BEEF-vdW on rev-vdW-DF2 geometries gives an ordered monolayer of the phosphonic acid C10H6F17O3P (R-PO(OH)2 → RPO3H* + ½ H2, R = 1H,1H,2H,2H-perfluorodecyl) on clean Cu(110) single-crystal surface (grafting density 3.19 molecules/nm², 2 per simulation cell) (remark: not checked against measurements) a substrate work function before coating of 4.66 eV.